First-principles data

| Crystal | Space group | Functional | Result |
|---|---|---|---|
| Li2SnS3 | C2/c | the study of doping limits (r2SCAN+rVV10, against HSE06's band edges) | n-type doping limit (E$_{CBM}$ − E$_{F}$) 0.00 eV; p-type doping limit above the VBM 0.78 eV; doping limit (lesser of n-type and p-type) 0.00 eV |
| Bi3InS6 | R3m | the study of doping limits (r2SCAN+rVV10, against HSE06's band edges) | n-type doping limit (E$_{CBM}$ − E$_{F}$) -0.02 eV |
| beta-Bi$_{2}$Ti$_{4}$O$_{11}$ | - | the study of doping limits (r2SCAN, against HSE06's band edges) | n-type doping limit (E$_{CBM}$ − E$_{F}$) 0.60 eV; p-type doping limit above the VBM 1.49 eV |
| c-Zr$_{3}$N$_{4}$ | - | the study of doping limits (r2SCAN, against HSE06's band edges) | n-type doping limit (E$_{CBM}$ − E$_{F}$) -0.10 eV; p-type doping limit above the VBM 0.20 eV |
| Cu2CdSnTeSe3 | Cm | the study of doping limits (r2SCAN, against HSE06's band edges) | n-type doping limit (E$_{CBM}$ − E$_{F}$) 0.02 eV; p-type doping limit above the VBM 0.07 eV |
| orthorhombic Sr$_{2}$Si | No. 62 | the study of doping limits (r2SCAN, against HSE06's band edges) | n-type doping limit (E$_{CBM}$ − E$_{F}$) -0.703 eV; p-type doping limit above the VBM -0.02 eV |
| triclinic Ag$_{2}$ZnGeTe$_{2}$Se$_{2}$ | No. 1 | the study of doping limits (r2SCAN+rVV10, against HSE06's band edges) | n-type doping limit (E$_{CBM}$ − E$_{F}$) 0.49 eV; p-type doping limit above the VBM 0.06 eV |
| orthorhombic In$_{5}$As$_{3}$S$_{3}$ | No. 25 | the study of doping limits (r2SCAN, against HSE06's band edges) | n-type doping limit (E$_{CBM}$ − E$_{F}$) -0.43 eV; p-type doping limit above the VBM 0.48 eV |
| orthorhombic K$_{2}$ZnSiO$_{4}$ | No. 29 | the study of doping limits (r2SCAN, against HSE06's band edges) | n-type doping limit (E$_{CBM}$ − E$_{F}$) 1.22 eV |
| orthorhombic LaInO3 | Pnma | the study of doping limits (r2SCAN, against HSE06's band edges) | n-type doping limit (E$_{CBM}$ − E$_{F}$) 0.36 eV; p-type doping limit above the VBM 0.78 eV |
| hexagonal ScAlCO | No. 186 | the study of doping limits (r2SCAN, against HSE06's band edges) | n-type doping limit (E$_{CBM}$ − E$_{F}$) -0.59 eV; p-type doping limit above the VBM 0.36 eV |
| CuCdAlS3 | Cm | the study of doping limits (r2SCAN, against HSE06's band edges) | n-type doping limit (E$_{CBM}$ − E$_{F}$) 0.53 eV; p-type doping limit above the VBM -0.06 eV; doping limit (lesser of n-type and p-type) -0.06 eV |
| Ba3As2P | P-62m | the study of doping limits (r2SCAN, against HSE06's band edges) | n-type doping limit (E$_{CBM}$ − E$_{F}$) -0.09 eV; p-type doping limit above the VBM -0.36 eV; doping limit (lesser of n-type and p-type) -0.36 eV |
| triclinic CsGeTaS$_{5}$ | No. 2 | the study of doping limits (r2SCAN, against HSE06's band edges) | n-type doping limit (E$_{CBM}$ − E$_{F}$) -0.22 eV |
| orthorhombic Ca$_{3}$As$_{4}$ | No. 43 | the study of doping limits (r2SCAN+rVV10, against HSE06's band edges) | n-type doping limit (E$_{CBM}$ − E$_{F}$) -0.36 eV; p-type doping limit above the VBM -0.33 eV |
| MgSn(BO3)2 | R-3 | the study of doping limits (r2SCAN, against HSE06's band edges) | n-type doping limit (E$_{CBM}$ − E$_{F}$) 1.00 eV; p-type doping limit above the VBM 1.71 eV |